Calculated properties

crystal, symmetry, case, method, result
Sr2NbO4, I4/mmm, "neutral Ar_i defect, supercell size: 35 atoms", r²SCAN, maximum atomic displacement in the host lattice 0.504 Å
CaWO4, C2/c, "Hf substituting for Ca, 1 in 4", HSE06, calculated largest gap near E_F 2.938 eV; calculated energy gap between occupied and unoccupied states 0.444 eV; cell spin magnetic moment 2 μ_B; largest local magnetic moment (spin contribution) 0.794 μ_B
Rb2AgAsS4, P-1, "neutral Vac_Rb defect (8-fold site), supercell size: 32 atoms", r²SCAN, calculated largest gap near E_F 1.928 eV; calculated energy gap between occupied and unoccupied states 0.000 eV
Ti4C3O, R-3m, "(11-20) surface plane, thickness t = 7.6 Å", r²SCAN, electronic density of states near the Fermi level (within about 0.2 eV) 0.342 states/eV per atom